Computed values

* Sc8RuPtPd4Zn2 [C2/m, #12]: SG4 density of states within about 0.4 eV of the Fermi level 0.653 states/eV per atom
* LaPd7 intermetallic [Fm-3m, #225], cerium incorporated on the lanthanum sublattice, 1 in 4: HISS density of states within about 0.4 eV of the Fermi level 0.506 states/eV per atom
* Co13Ni3 intermetallic [Amm2, #38], neutral nickel vacancy (next to 10 Co and 2 Ni), 32-atom cell: DFT-r2SCAN density of states within about 0.4 eV of the Fermi level 0.816 states/eV per atom, spin polarisation near the Fermi level -68.32 %, net spin moment of the cell 50.44 μB, largest spin moment on one atom 1.940 μB
* HgSnBi2 [Fm-3m], Al substituting for Sn, 1 in 8: DFT (LDA) density of states within about 0.4 eV of the Fermi level 0.588 states/eV per atom
* platinum nickel antimonide PtNi12Sb3 [P4/mmm, #123], zinc incorporated on the nickel sublattice (site 5 of 5), 8.33% Zn: DFT-PBEsol density of states within about 0.4 eV of the Fermi level 1.076 states/eV per atom
* Sr2CuO2F2 [Fmmm, #69]: DFT-PBEsol density of states within about 0.4 eV of the Fermi level 0.122 states/eV per atom
* zirconium gallium silicide Zr4GaSi [I422, #97], neutral silicon vacancy, 24-atom cell: DFT-HSE06 density of states within about 0.4 eV of the Fermi level 0.610 states/eV per atom
* UO2 [Fm-3m]: DFT-PBEsol (remark: doubtful) density of states within about 0.4 eV of the Fermi level 1.475 states/eV per atom, spin polarisation near the Fermi level 85.39 %
* L12 Fe3Ga [Pm-3m]: r2SCAN-L density of states within about 0.4 eV of the Fermi level 0.517 states/eV per atom, spin polarisation near the Fermi level -39.86 %, largest spin moment on one atom 2.438 μB; vs experimental value: Fe3Ga (Fm-3m): ordered moment 1.5 μB (for Fe, 298 K, site A)
* titanium platinum phosphide TiPt5P [P4/mmm, #123]: DFT-r2SCAN density of states within about 0.4 eV of the Fermi level 0.584 states/eV per atom
* Au2Ag7 intermetallic [P-31m, #162]: MS-B86bl density of states within about 0.4 eV of the Fermi level 0.249 states/eV per atom
* Pd9GaSn2 intermetallic [P4/mmm, #123], zinc incorporated on the palladium sublattice (site 4 of 4), 11.1% Zn: HISS density of states within about 0.4 eV of the Fermi level 0.213 states/eV per atom
* Mg4IrCu intermetallic [I422, #97], lead incorporated on the magnesium sublattice, 1 in 32: r2SCAN+SOC density of states within about 0.4 eV of the Fermi level 0.292 states/eV per atom
* barium platinum palladium bromide Ba4PtPdBr2 [P2/m, #10], neutral platinum vacancy, 32-atom cell: DFT (LDA) density of states within about 0.4 eV of the Fermi level 0.535 states/eV per atom
* barium cobalt carbide Ba3CoC4 [P-1, #2]: DFT-r2SCAN density of states within about 0.4 eV of the Fermi level 0.409 states/eV per atom
* Co3Ag2Cu3 intermetallic [Cm, #8], neutral copper vacancy (next to 3 Ag, 5 Co and 4 Cu), 24-atom cell: DFT-HSE06 (remark: doubtful: the cells may be in different spin or electronic states, so their differences needn't come from the stated change) density of states within about 0.4 eV of the Fermi level 0.253 states/eV per atom, spin polarisation near the Fermi level -15.01 %, net spin moment of the cell 18.06 μB, largest spin moment on one atom 2.295 μB
* Ru3AuAl4 intermetallic [Pmmm, #47], cobalt incorporated on the ruthenium sublattice (14-fold site), 1 in 12: SCAN+rVV10 density of states within about 0.4 eV of the Fermi level 0.197 states/eV per atom
* NbMoAs3 [Cm]: DFT-PBEsol density of states within about 0.4 eV of the Fermi level 0.449 states/eV per atom, energy of mixing from Mo2As3 and Nb2As3 in the C2/m structure 0.081 meV/atom
* Sn4S3SeTe4 [P3m1, #156], vanadium incorporated on the tin sublattice (site 1 of 4), 1 in 12: HSE06+D3(BJ) density of states within about 0.4 eV of the Fermi level 0.205 states/eV per atom
* nickel tin antimonide Ni3Sn2Sb [Cmcm, #63]: DFT-r2SCAN density of states within about 0.4 eV of the Fermi level 0.460 states/eV per atom
* hafnium zirconium tin selenide Hf2ZrSnSe8 [P2/m, #10], neutral lithium in an interstitial position, 24-atom cell: HISS density of states within about 0.4 eV of the Fermi level 0.136 states/eV per atom
* copper aluminum titanium sulfide CuAlTiS4 [Imma, #74], neutral titanium-on-aluminum antisite, 28-atom cell: DFT-HSE06 density of states within about 0.4 eV of the Fermi level 0.231 states/eV per atom
* hafnium tantalum vanadium carbide Hf2Ta2V3C7 [R-3m, #166], zirconium incorporated on the tantalum sublattice, 25% Zr: DFT-r2SCAN density of states within about 0.4 eV of the Fermi level 0.386 states/eV per atom
* In5N2As3 [Imm2]: DFT-PBEsol (remark: doubtful: it relaxed to a cell whose proportions differ from the given one's by over 8%) density of states within about 0.4 eV of the Fermi level 0.067 states/eV per atom